PBEsol on HSE06 geometries run on c-silicon, substitutional Mn, charge -1, spin 2, about Cs symmetry, nucleus: Si with 4 Si at 2.33 to 2.36 Å, 3.87 Å from the atom with the most spin, mean of 2 alike (remark: may be spin-contaminated) finished: net spin on the atom (in its Voronoi cell) = 0.016 electrons
r²SCAN + spin-orbit coupling + Boltzmann transport with a constant relaxation time run on TiPt8 (I4/mmm), DFT-r2SCAN optimised crystal structure (remark: the same calculation in r2SCAN missed its lab check on Hall coefficients for a constant mean free path; the mean Hall coefficient's sign depends on the scattering that is assumed) finished: ordinary weak-field Hall coefficient at 295 K (negative if electron-like) (field along a) = -1.36 ×10⁻¹⁰ m³/C, ordinary weak-field Hall coefficient at 295 K (negative if electron-like) (field along c) = -1.90 ×10⁻¹⁰ m³/C, ordinary weak-field Hall coefficient at 295 K (negative if electron-like) (averaged over directions) = -1.54 ×10⁻¹⁰ m³/C
scalar-relativistic r²SCAN run on single gas-phase pair of neutral Mn and Te atoms, most stable electronic state found within the spin-unrestricted approach finished: net number of unpaired spins (1.4 Å apart) = 5, net number of unpaired spins (1.5 Å apart) = 5, net number of unpaired spins (1.6 Å apart) = 5, net number of unpaired spins (1.8 Å apart) = 5, net number of unpaired spins (2 Å apart) = 5, net number of unpaired spins (2.2 Å apart) = 5
r²SCAN on r²SCAN+rVV10 geometries run on 0.5 ML O(3-fold hollow)/Mo(110)-(2×1), surface Mo atom (bonded to O, H and 10 Mo; 1.2 Å below the adsorbate-free surface's top heavy atom) beside the adsorbed product of the step MeOH → OMe* + H* (MeOH dissociates at a bond to H), 0.89 nm⁻² coverage (remark: the product may have lower forms) finished: Bader charge of Mo (ground state) = 0.47 e, Bader charge of Mo (with the core hole, counting its charge) = 0.02 e
PBE0-D3(BJ) run on gas-phase reaction Zr(iBu)4 → ZrH(iBu)3 + Me2C=CH2 finished: magnitude of the transition state's imaginary frequency = 79 cm-1, C-H distance in the transition state (breaking bond) = 2.103 Å, Zr-C distance in the transition state (breaking bond) = 2.537 Å, Zr-H distance in the transition state (forming bond) = 1.865 Å
rev-vdW-DF2 run on SF6 on O-terminated TiN(111), with a full O layer occupying the next N layer's sites, 1.08 intact molecules per nm² (remark: not checked against measurements; an idealized termination; at best metastable, as a reacted form is lower in r2SCAN+rVV10) finished: adsorption energy (negative if bound) = -0.20 eV
CCSD(T)//ωB97X-D3(BJ) run on gas-phase dissociative ionization e⁻ + AlMeCl2 → AlMeCl⁺ + Cl + 2 e⁻ (remark: not checked against measurements) finished: thermochemical threshold energy at 0 K = 12.06 eV
HSE06 on r²SCAN geometries run on low-density amorphous structure of InGaZnO4 at 4.75 grams per cubic centimetre, Ga atom (bonded to 4 O; 3.51 Å from the defect) at interstitial H (charge -1; as H on metal; nearest metals Zn at 1.7 Å, In at 2.1 Å, Zn at 2.9 Å, In at 2.9 Å and Ga at 3.3 Å) (remark: such values missed their lab check; a learned potential made the glass; usually not the lowest form at this charge) finished: quadrupole coupling C_Q of ⁷¹Ga = 19.0 MHz
CCSD(T)//ωB97X-D3(BJ) run on gaseous V(O)H2, name: dihydridooxovanadium (remark: not checked against measurements) finished: vertical ionization energy = 9.12 eV, adiabatic ionization energy (the cation is rearranged) = 7.45 eV, vertical electron affinity = 1.00 eV, adiabatic electron affinity = 1.88 eV, anion vertical detachment energy = 2.10 eV
r²SCAN+rVV10 run on amorphous Ta2O5 with 4.7 OH per nm², band of the bend of OH bonded to Ta (the 2nd highest in wavenumber of 3 such; 2 modes per cell), 1.3 nm² cell (remark: not checked against measurements; one small patch, and a learned potential made the glass) finished: infrared intensity (per cell, field normal to the surface) = 98 km/mol
LAK on r²SCAN geometries run on amorphous mixed oxide of indium, gallium and zinc in the atomic proportions 1:3:6, Zn atom (neighbours O at 1.93, 1.95, 2.01 and 2.07 Å; nearest metal Zn at 3.09 Å; 4.46 Å from the defect) at an O vacancy (charge +1; the missing O was bonded to 1 In, 1 Ga and 2 Zn; nearest metals Ga at 1.8 Å, In at 2.0 Å, Zn at 2.1 Å, Zn at 2.1 Å and Zn at 3.5 Å) (remark: a learned potential made the glass; this form is never the stable one in HSE06) finished: net s spin on the atom (in its PAW sphere) = 0.003 electrons, net p spin on the atom (in its PAW sphere) = 0.004 electrons, net d spin on the atom (in its PAW sphere) = 0.002 electrons
a collision-limit estimate on r²SCAN-D4//PBE0-D3(BJ) run on the gas-phase reaction Ta(SiH3)Cl4 → TaCl4 + SiH3 (remark: not checked against measurements) finished: log10 of an upper bound on the high-pressure rate constant in s⁻¹ (200 °C) = -1.7, log10 of an upper bound on the high-pressure rate constant in s⁻¹ (300 °C) = 1.7, log10 of an upper bound on the high-pressure rate constant in s⁻¹ (400 °C) = 4.0